crystal; symmetry; system; theory; remark; result
cubic Ta; Im-3m; (111) biaxial tension, equal in-plane strains, zero out-of-plane normal stress; DFT (PBEsol); "not checked against measurements; in r2SCAN an instability sets in before the peak"; "ideal biaxial strength (first maximum of the true stress) 36.3 GPa; biaxial engineering strain at peak stress 26 %"
hexagonal NTa; P-6m2; WC structure, (11-20) biaxial tension, equal in-plane strains, zero out-of-plane normal stress; r2SCAN meta-GGA; not checked against measurements; "ideal biaxial strength (first maximum of the true stress) 53.6 GPa; biaxial engineering strain at peak stress 12 %; ideal strength normalized by the biaxial modulus 0.065"
hexagonal CSi; P63mc; 4H, biaxial tension, ε_xx = ε_yy, σ_zz = 0, z ⊥ (0001); HSE06 on r2SCAN geometries; not checked against measurements; ideal biaxial tensile strength (estimated at the r2SCAN strain of maximum stress) 50.8 GPa
tetragonal Si2W; I4/mmm; C11b structure, equibiaxial tension in the (110) plane, out-of-plane stress relaxed; DFT (PBEsol); "not checked against measurements; in r2SCAN an instability sets in before the peak"; "ideal biaxial strength (first maximum of the true stress) 36.4 GPa; biaxial engineering strain at peak stress 15 %"
cubic Al; Fm-3m; (111) biaxial tension, equal in-plane strains, zero out-of-plane normal stress; DFT (PBEsol); not checked against measurements; "ideal biaxial strength (first maximum of the true stress) 6.87 GPa; biaxial engineering strain at peak stress 12 %"
RuAl; Pm-3m; in biaxial tension in (110), equal strains in the plane, free along its normal; DFT (PBEsol); "not checked against measurements; in r2SCAN an instability sets in before the peak"; "ideal biaxial strength (first maximum of the true stress) 23.8 GPa; biaxial engineering strain at peak stress 11.2 %"
trigonal O2Si; P3121; α-quartz phase, (10-10) biaxial tension with equal in-plane strains, zero out-of-plane normal stress; HSE06 on r2SCAN geometries; not checked against measurements; ideal biaxial tensile strength (estimated at the r2SCAN strain of maximum stress) 35.6 GPa
hexagonal AlN; P63mc; wurtzite, equibiaxial tensile strain in the (0001) plane, out-of-plane stress relaxed; RPBE; not checked against measurements; "ideal biaxial strength (first maximum of the true stress) 23.3 GPa; biaxial engineering strain at peak stress 8 %"